- SnLaRbBr6 (No. 149): sX-LDA theoretical bandgap energy 3.9 eV
- Hf3SSe5 (No. 156): DSH theoretical bandgap energy 1.3 eV
- SiO2 (No. 164): B3PW91 theoretical bandgap energy 8.7 eV; vs experimental value: SiO2 (amorphous, fused silica): band gap = 9.0 eV (298 K)
- Si3Al5 (Cmmm): HISS+SOC theoretical bandgap energy 0.0 eV